DFT results

Calculations on an O atom (neighbours Ga at 1.91 Å (which has 4 O), Zn at 1.95 Å (4 O), In at 2.17 Å (5 O)) in low-density a-InGaZnO4 (ρ = 5.24 g/cm³) (defect-free, quenched sample 1) with DFT-r2SCAN (remark: not checked against measurements; a learned potential made the glass) yield an initial-state ΔBE(O 1s) vs. the O mean in the defect-free film of 0.46 eV.
With DFT-r2SCAN, we obtain for an O atom (bonded to 1 In, 1 Ga and 1 Zn; 2.65 Å from the defect) at an O vacancy holding one H (charge +1; as H on metal; the missing O was bonded to 2 In and 1 Zn; nearest metals In at 1.9 Å, Zn at 2.3 Å, In at 2.6 Å, Ga at 2.9 Å and Ga at 3.3 Å) in amorphous 3:2:1 indium-gallium-zinc oxide (remark: not checked against measurements; a learned potential made the glass; includes a lasting rearrangement of the glass; without the cell's charged background, about 0.2 eV higher per unit of positive charge; with the core hole its sign may differ) an initial-state ΔBE(O 1s) vs. the O mean in the defect-free film of 0.15 eV and a change in the atom's initial-state O 1s binding energy on introducing the defect of 0.81 eV.